RPBE run on SnZrS2Se2, two-dimensional crystal, +3% equibiaxial in-plane strain finished: electron affinity = 5.60 eV
PBEsol+D3 run on BiSbTe3, two-dimensional crystal, +1.5% equibiaxial in-plane strain (remark: doubtful) finished: electron affinity = 4.58 eV
GGA-PBEsol run on molybdenum diselenide, two-dimensional crystal finished: electron affinity = 3.76 eV
GGA-PBEsol run on tungsten disulphide, two-dimensional crystal finished: electron affinity = 3.79 eV
rSCAN run on Bi3SbTe6, two-dimensional crystal finished: electron affinity = 4.27 eV
GGA-PBE run on tin(II) sulfide, two-dimensional crystal finished: electron affinity = 3.47 eV
r²SCAN run on stannous oxide, two-dimensional crystal, uniaxial ε = +0.5% along the shortest lattice translation finished: electron affinity = 2.36 eV
HSE06@PBE run on PbCl2, sheet finished: electron affinity = 3.94 eV
r²SCAN+rVV10+SOC run on lead monoxide, two-dimensional crystal, +1.5% equibiaxial in-plane strain finished: electron affinity = 2.03 eV
HSE run on Pt2SnTeS2Se3, two-dimensional crystal (remark: doubtful) finished: electron affinity = 4.54 eV
revPBE run on Ti2S3Se, sheet finished: electron affinity = 5.70 eV
HSE06@PBE run on Tl2O, sheet finished: electron affinity = 3.84 eV
r²SCAN run on germanium monoselenide, two-dimensional crystal, uniaxial strain of +2% in the sheet plane, transverse to the shortest primitive vector finished: electron affinity = 3.30 eV
GGA-PBE run on ordered InSe0.5S0.5, two-dimensional crystal, +1% equibiaxial in-plane strain (remark: doubtful) finished: electron affinity = 4.80 eV
GGA-PBE run on ordered ZrSe1.5S0.5, two-dimensional crystal, +3% equibiaxial in-plane strain (remark: doubtful) finished: electron affinity = 5.12 eV
rev-vdW-DF2 run on germanium(II) oxide, two-dimensional crystal (remark: doubtful: it relaxed to a cell whose proportions differ from the given one's by over 8%) finished: electron affinity = 2.90 eV